SiH3Cl on the Si(100)-(2×1):H surface, one H on every dimer atom (molecular adsorbate, areal density 0.85 nm⁻²) was studied in r2SCAN+rVV10, where its smallest interatomic distance between non-bonded adsorbate Si and surface H atoms equals 2.73 angstrom, its maximum adsorption-induced Si–H bond length change equals 0.005 angstrom and its maximum adsorption-induced Si–Cl bond length change equals 0.004 angstrom.